Sb migration by the vacancy mechanism in diamond cubic Si [Fd-3m] (path: the lowest for long-range travel, on Si's site, paired with a vacancy of Si, charge -1) was studied in r²SCAN, where its migration barrier equals 1.25 eV.
An Al_{i} center in ZrAl [Cmcm] was studied in RPBE (remark: the same calculation in r2SCAN missed its lab check on diffusion in compounds), where its activation energy for migration along [100] equals 0.43 eV, its total activation enthalpy of diffusion along [100], ΔHf + ΔHm, at stoichiometry and 300 °C equals 2.94 eV, its migration energy Em (∥ b) equals 1.51 eV, its E_f + Em for diffusion along [010], stoichiometric crystal at 300 °C equals 4.03 eV, its activation energy for migration along [001] equals 1.24 eV and its defect formation energy plus migration barrier along the c axis, stoichiometric crystal at 300 °C equals 3.76 eV.
Within HSE, palladium interstitial migration in GaN (path: the lowest for long-range travel within one plane, charge +2) (remark: a change of spin could lower the barrier; not checked against measurements) is found to have a migration barrier of 0.65 eV.
Li on Al's site paired with one Al vacancy in Al3Li [Pm-3m] was studied in GGA-PBEsol (remark: the same calculation in r2SCAN missed its lab check on diffusion in compounds), where its migration barrier equals 0.69 eV and its Ea of diffusion including the defect formation energy, stoichiometric compound at 300 °C equals 1.84 eV.
Within r²SCAN, diffusion of the Al self-interstitial along the metastable form of the coincidence interface of IrAl(110) with O-terminated α-quartz SiO2(0001) (matched at 10:6 surface cells, rotated by 0°, SiO2 strained by 1.4% and -0.6%) (remark: this method missed its lab check; an idealized interface; the clean interface may be only metastable) is found to have an Em along [001] of 2.12 eV, an Em along [1-10] of 2.03 eV, a lowest activation energy for migration along the boundary minus that in the bulk of 1.44 eV and a migration barrier in the easiest direction minus the bulk's, plus the segregation energy of -9.40 eV.
Vacancy-assisted manganese migration in Al3Sc [Pm-3m] (on Al's site, paired with a vacancy of Al) was studied in RPBE on r2SCAN geometries (remark: not checked against measurements; activation energies built on it missed their lab check), where its migration energy for three-dimensional diffusion equals 1.12 eV and its energy of the highest solute–vacancy exchange transition state above the lowest-energy solute–vacancy pair equals 1.12 eV.
Within PBEsol on r2SCAN geometries, copper interstitial migration in ZrC [Fm-3m] (remark: not checked against measurements) is found to have a migration energy for three-dimensional diffusion of 1.34 eV and an E_sol of Cu at the highest saddle point (μ_Cu = E_bulk) of 6.26 eV.
Vacancy-assisted lithium migration in CoSi2 [Fm-3m] (on Si's site, paired with a vacancy of Si) was studied in optB86b-vdW on r2SCAN geometries (remark: not checked against measurements; an upper bound; a lower path may be missing; activation energies built on it missed their lab check), where its migration energy for three-dimensional diffusion equals 1.60 eV and its energy of the highest solute–vacancy exchange transition state above the lowest-energy solute–vacancy pair equals 1.01 eV.
diffusion of the Sc vacancy along the metastable form of the coincidence interface of Al3Sc(111) with N-terminated wurtzite AlN(000-1) (matched at 4:13 surface cells, rotated by 13.9°, AlN strained by 3.2% and 3.2%) was studied in RPBE (remark: the same calculation in r2SCAN missed its lab check; an idealized interface; the clean interface may be only metastable), where its Em along [10-1] equals 1.93 eV, its Em along [-12-1] equals 2.27 eV, its lowest activation energy for migration along the boundary minus that in the bulk equals -1.30 eV and its migration barrier in the easiest direction minus the bulk's, plus the segregation energy equals -2.36 eV.
Al on Ni's site paired with one Ni vacancy in Ni2Al3 [P-3m1] was studied in RPBE (remark: the same calculation in r2SCAN missed its lab check on diffusion in compounds; a lower path may exist), where its migration barrier perpendicular to the c axis equals 2.02 eV, its basal-plane diffusion activation energy Q, E_f + Em, stoichiometric composition at 300 °C equals 3.05 eV, its basal-plane migration barrier relative to the lowest metastable state on the path equals 1.86 eV, its activation energy for migration along [001] equals 2.39 eV and its defect formation energy plus migration barrier along the c axis, stoichiometric crystal at 300 °C equals 3.43 eV.
Vacancy-assisted iron migration in TiAl3 [I4/mmm] (on Al's site, paired with a vacancy of Al) was studied in PBEsol on r2SCAN geometries (remark: not checked against measurements; an upper bound; activation energies built on it missed their lab check), where its in-plane migration barrier, (001) plane equals 0.88 eV, its upper bound on the 3D migration barrier equals 1.27 eV and its energy of the highest solute–vacancy exchange transition state above the lowest-energy solute–vacancy pair equals 0.88 eV.
Silicon interstitial migration in AlN (path: the lowest for long-range travel within one plane, charge +4) was studied in r²SCAN (remark: depends on the cell's size; not checked against measurements), where its migration barrier equals 2.88 eV.